Calculated properties

SrBi$_{2}$O$_{4}$ (C2/m), point defect P$_{\mathrm{O}}$ (site 2 of 4), 1 in 16
functional: DFT-HSE06
remark: doubtful: it includes the strain energy of another functional's geometry
substitution energy: 4.26 eV